Calculated properties

According to r2SCAN+rVV10, ZnGa₂O₄(111) grown on Rb₂Se(111) has a work of separation W_sep of 1.77 J/m^2, a smallest cross-interface atomic separation of 2.29 angstrom and an interface dipole barrier of 1.96 eV.
At the r2SCAN+rVV10 level, AlAs(110) grown on InP(110) shows a work of separation W_sep of 1.85 J/m^2, a smallest cross-interface atomic separation of 2.37 angstrom and an interface dipole barrier of 0.0896 eV.
According to r2SCAN+rVV10, HfS₃(001) grown on InSe(0001) (P6₃/mmc) has a work of separation W_sep of 0.288 J/m^2, a smallest cross-interface atomic separation of 3.63 angstrom and an interface dipole barrier of -0.0655 eV.
At the r2SCAN+rVV10 level, NaBr(100) grown on AlGaAs₂(100) [zincblende (110)] shows a work of separation W_sep of 0.233 J/m^2, a smallest cross-interface atomic separation of 2.62 angstrom and an interface dipole barrier of -0.834 eV.
At the r2SCAN+rVV10 level, Y₂C₃(100) grown on BaO(100) (remark: this method failed a lab check: work of separation) shows a work of separation W_sep of 0.937 J/m^2.
According to r2SCAN+rVV10, TiAlN₂(001) [rock salt (100)] grown on fcc Co(111) has a work of separation W_sep of 3.17 J/m^2, a smallest cross-interface atomic separation of 2.08 angstrom and a contact potential difference Φ(TiAlN₂) − Φ(Co) of -3.45 eV.
At the r2SCAN+rVV10 level, Pmmn Ag3Sn(100) on Pmc21 AlGaN2(010) [wurtzite (10-10)] (remark: this method failed a lab check: work of separation) shows a work of separation W_sep of 1.58 J/m^2.
At the r2SCAN+rVV10 level, rhombohedral Al₂O₃(0001) grown on SnSe(100) (Pnma) shows a work of separation W_sep of 0.733 J/m^2, a smallest cross-interface atomic separation of 2.50 angstrom and an interface dipole barrier of 0.317 eV.
At the r2SCAN+rVV10 level, Ti(0001) grown on Li₃Sb(110), fit 4 (remark: this method failed a lab check: work of separation) shows a work of separation W_sep of 1.99 J/m^2.
According to r2SCAN+rVV10, Fm-3m MgO(100) on Fm-3m MgS(100) has a work of separation W_sep of 0.451 J/m^2, a smallest cross-interface atomic separation of 2.09 angstrom and an interface dipole barrier of -0.754 eV.
At the r2SCAN+rVV10 level, SrHfO₃(010) grown on AgIn₅Se₈(001) shows a work of separation W_sep of 0.633 J/m^2, a smallest cross-interface atomic separation of 2.23 angstrom and an interface dipole barrier of 0.334 eV.
According to r2SCAN+rVV10, LiH(100) grown on CdCN₂(011̄2) has a work of separation W_sep of 0.552 J/m^2, a smallest cross-interface atomic separation of 2.00 angstrom and an interface dipole barrier of -0.816 eV.
At the r2SCAN+rVV10 level, PbS(110) grown on SrBiO₃(010) shows a work of separation W_sep of 0.964 J/m^2, a smallest cross-interface atomic separation of 1.67 angstrom and an interface dipole barrier of 0.531 eV.
According to r2SCAN+rVV10, Co(0001) on KMgF3(110) (cubic perovskite structure) (remark: this method failed a lab check: a work of adhesion's change between two substrates) has a work of separation W_sep of 0.600 J/m^2, a work of adhesion (limited to the metal's work of cohesion) of 0.601 J/m^2 and a contact angle (CA) of 140 degrees.
According to r2SCAN+rVV10, CsF(100) grown on Pb₂ZrTiO₆(110) [perovskite (100)] has a work of separation W_sep of 1.58 J/m^2, a smallest cross-interface atomic separation of 2.08 angstrom and an interface dipole barrier of -2.06 eV.
At the r2SCAN+rVV10 level, Ca₂Pt₃O₈(0001) grown on RbNdO₂(0001) shows a work of separation W_sep of 0.486 J/m^2, a smallest cross-interface atomic separation of 2.84 angstrom and an interface dipole barrier of 1.81 eV.
At the r2SCAN+rVV10 level, Ta₂C(0001) grown on SnS₂(0001) (remark: this method failed a lab check: work of separation) shows a work of separation W_sep of 4.22 J/m^2.
According to r2SCAN+rVV10, Sc₅Si₃(0001) grown on CaI₂(0001) (remark: this method failed a lab check: work of separation) has a work of separation W_sep of 0.475 J/m^2.
According to r2SCAN+rVV10, monoclinic Ga₂O₃(100) grown on Y₆WO₁₂(112̄0) has a work of separation W_sep of 0.943 J/m^2, a smallest cross-interface atomic separation of 1.87 angstrom and an interface dipole barrier of 1.36 eV.
At the r2SCAN+rVV10 level, bilayer Ta₂Se (remark: this method failed a lab check: work of separation) shows an ideal work of separation of 0.547 J/m^2.
According to r2SCAN+rVV10, Al(111) grown on P₂O₅(100) (remark: this method failed a lab check: work of separation) has a work of separation W_sep of 0.152 J/m^2.
At the r2SCAN+rVV10 level, Cs₂TeCl₆(110) grown on c-BN(110) shows a work of separation W_sep of 0.231 J/m^2, a smallest cross-interface atomic separation of 2.35 angstrom and an interface dipole barrier of -0.526 eV.
According to r2SCAN+rVV10, Ca(111) grown on W₂C(010), fit 2 has a work of separation W_sep of 3.10 J/m^2 and a smallest cross-interface atomic separation of 2.45 angstrom.
According to r2SCAN+rVV10, hexagonal Si₃N₄(101̄0) grown on Ge(110) has a work of separation W_sep of 2.12 J/m^2, a smallest cross-interface atomic separation of 1.90 angstrom and an interface dipole barrier of 1.47 eV.